Computed values

amorphous InGaZnO4 cooled from the melt at 270 K/ps, O atom (bonded to 1 In, 1 Ga and 1 Zn; to 1 Ga and 2 Zn without the defect; 2.88 Å from the defect) at interstitial H (charge -1; as H on metal; nearest metals Zn at 1.6 Å, In at 1.8 Å, Zn at 3.0 Å, Ga at 3.2 Å and In at 3.3 Å) by HSE06 on r2SCAN geometries (remark: such values missed their lab check; a learned potential made the glass; usually not the lowest form at this charge; includes a lasting rearrangement of the glass; the sign means little, as η is near 1) => oxygen-17 quadrupolar coupling C_Q -4.18 MHz
amorphous InGaZnO_x (In/Ga/Zn molar ratio 2/1/1), O atom (bonded to 3 In and 1 Zn; 3.50 Å from the defect) at an O vacancy (charge 0; the missing O was bonded to 2 In, 1 Ga and 1 Zn; nearest metals Zn at 1.4 Å, In at 2.3 Å, In at 2.4 Å, Ga at 2.4 Å and Zn at 3.5 Å) by r2SCAN meta-GGA (remark: such values missed their lab check; a learned potential made the glass; it may ionize in a larger cell) => oxygen-17 quadrupolar coupling C_Q 2.32 MHz, η_Q 0.58
amorphous In-Ga-Zn oxide (In:Ga:Zn = 5:1:3), O atom (bonded to 3 In and 1 Zn; 3.67 Å from the defect) at interstitial H (charge +1; as a hydroxyl; nearest metals Zn at 2.3 Å, In at 2.6 Å, In at 2.7 Å, In at 2.8 Å and In at 2.9 Å) by HSE06 on r2SCAN geometries (remark: such values missed their lab check; a learned potential made the glass) => oxygen-17 quadrupolar coupling C_Q 4.11 MHz
amorphous InGaZnO_x (In/Ga/Zn molar ratio 3/1/1), O atom (bonded to 4 In; 3.39 Å from the defect) at an O vacancy (charge +2; the missing O was bonded to 2 In and 1 Zn; nearest metals In at 2.6 Å, In at 2.6 Å, Zn at 2.9 Å, Ga at 3.1 Å and In at 3.5 Å) by HSE06 on r2SCAN geometries (remark: such values missed their lab check; a learned potential made the glass; includes a lasting rearrangement of the glass) => oxygen-17 quadrupolar coupling C_Q 1.73 MHz